formula; case; functional; remark; median percolation barrier for permeation through 5 glass cells, each measured from the free gas [eV]; activation energy for diffusion, from the most stable site to the top of the easiest path through the glass (median of 5 cells) [eV]
amorphous SiO2; one CO molecule; rev-vdW-DF2 on r2SCAN+rVV10 geometries; "not checked against measurements; a learned potential made the glass"; 0.83; 1.08